crystal, symmetry, system, method, result
SrCaPt2Ga intermetallic, Imm2, -1.5% biaxial strain in the (010) plane, HSEsol, density of electronic states g(E) within roughly 0.2 eV on either side of the Fermi level 0.275 states/eV per atom; strain energy 4.929 meV atom⁻¹; ⟨σ∥⟩ (tension positive) -2.448 GPa
YOs2P2, I4/mmm, -, HSE12s, density of electronic states g(E) within roughly 0.2 eV on either side of the Fermi level 0.208 states/eV per atom
mercury tin lead arsenide Hg2SnPbAs4, I-42m, on the lattice of Hg2SnGeAs4, r2SCAN+SOC, density of electronic states g(E) within roughly 0.2 eV on either side of the Fermi level 0.092 states/eV per atom
BaCaLa2Au intermetallic, P4/mmm, -, optB88-vdW, density of electronic states g(E) within roughly 0.2 eV on either side of the Fermi level 1.389 states/eV per atom; Hill shear modulus 16.29 GPa; VRH Young's modulus 42.97 GPa; elastic stiffness c11 73.83 GPa; elastic stiffness c12 31.52 GPa; elastic stiffness c13 18.26 GPa
Nb3RuCN3, Pm, on the lattice of Mo3RuCN3, optPBE-vdW, density of electronic states g(E) within roughly 0.2 eV on either side of the Fermi level 0.378 states/eV per atom
hafnium palladium telluride HfPdTe4, P-3m1, -, OFR2, density of electronic states g(E) within roughly 0.2 eV on either side of the Fermi level 0.283 states/eV per atom
OsPdAs, F-43m, -, PBEsol+SOC, density of electronic states g(E) within roughly 0.2 eV on either side of the Fermi level 0.455 states/eV per atom
hafnium niobium molybdenum nitride HfNbMo2N4, P2/m, on the lattice of HfZrMo2N4, HSE, density of electronic states g(E) within roughly 0.2 eV on either side of the Fermi level 0.349 states/eV per atom
KSr3Zn2 intermetallic, P4mm, -, r²SCAN, density of electronic states g(E) within roughly 0.2 eV on either side of the Fermi level 0.860 states/eV per atom; unscreened plasma energy averaged over polarisation directions 3.242 eV; unscreened plasma energy in the basal plane 3.404 eV; c-axis Drude plasma frequency 2.889 eV; (ρλ)_avg over directions 20.54 10⁻¹⁶ Ω m²; in-plane ρ0 × λ (⊥ c) 18.60 10⁻¹⁶ Ω m²
Sc4AsSe3, Cmmm, -, r2SCAN+rVV10, density of electronic states g(E) within roughly 0.2 eV on either side of the Fermi level 0.475 states/eV per atom
nickel copper silicide NiCu2Si, I-4m2, -, vdW-DF-cx, density of electronic states g(E) within roughly 0.2 eV on either side of the Fermi level 0.425 states/eV per atom; Fermi-surface average of vF 6.756 10⁵ m/s
potassium indium germanide KInGe, P-6m2, -, r²SCAN, density of electronic states g(E) within roughly 0.2 eV on either side of the Fermi level 0.071 states/eV per atom
ReNi8 intermetallic, I4/mmm, -, r2SCAN+rVV10, density of electronic states g(E) within roughly 0.2 eV on either side of the Fermi level 1.182 states/eV per atom
η-AuSn4, Ccce, -0.8% biaxial strain in the (010) plane, r2SCAN-L, density of electronic states g(E) within roughly 0.2 eV on either side of the Fermi level 0.432 states/eV per atom
RhSn2 intermetallic, I4/mcm, -1% biaxial strain in the (001) plane, r²SCAN, density of electronic states g(E) within roughly 0.2 eV on either side of the Fermi level 0.382 states/eV per atom; strain energy 2.930 meV atom⁻¹; ⟨σ∥⟩ (tension positive) -2.385 GPa
hexagonal MoP, -, -, rVV10, density of electronic states g(E) within roughly 0.2 eV on either side of the Fermi level 0.431 states/eV per atom; Fermi-surface average of vF 5.731 10⁵ m/s